| Formula | Case | Theory | Remark | E_removal (easiest site found, any ligands from the surface) [eV] |
|---|---|---|---|---|
| H-passivated Si(110) (one H per top Si atom) in which 9.6 H/nm² have been swapped for F | removal of one surface atom as SiF2(g), in-plane supercell area: 1.25 nm2 | r²SCAN+rVV10 | not checked against measurements; an upper bound | 3.64 |